Simulation summary

crystal, space group, theory, n-type DOS effective mass [mₑ], effective conduction band density of states (300 K) [cm⁻³], energy separation between the two lowest conduction bands [eV], hole eff. mass [mₑ], mdh* [mₑ], effective DOS Nv (T = 300 K) [cm⁻³]
TlCsSiF6, P312, r²SCAN, 1.4, 4e+19, 2.27, 5.7, 9.1, 6.8e+20
KTb2CuS4, Cmcm, r²SCAN, 0.92, 2.2e+19, 0.00, 0.97, 1.3, 3.7e+19